DFT results

r²SCAN+U predicts that PbNiOsO6 (lead nickel osmium oxide) (P312) has an E_form of -1.18 eV/atom.
r²SCAN+U gives KAgUCl6 (P-31c) an E_form of -1.83 eV/atom.